- HfZrO4 in Pc, N on O's site next to Ti on Hf's site, polar orthorhombic phase, Hf and Zr in alternate (001) planes, charge +1, at a 3-fold site of O, C1 symmetry, atom: the defect's N, with 1 O, 1 Ti, 1 Hf and 1 Zr as neighbours: r2SCAN largest principal self-force constant with all other atoms frozen 23.5 eV/Å², on-site IFC (intermediate axis, other atoms fixed) 14.7 eV/Å², on-site force constant along the softest direction (all other atoms fixed) 8.79 eV/Å²
- alpha-alumina, defect pair of substitutional Ga on the Al site and substitutional N on the O site, charge +4, C1 symmetry, atom: the defect's N, with 2 O and 2 Al as neighbours: r2SCAN largest principal self-force constant with all other atoms frozen 36.2 eV/Å², on-site IFC (intermediate axis, other atoms fixed) 27.2 eV/Å², on-site force constant along the softest direction (all other atoms fixed) 10.6 eV/Å²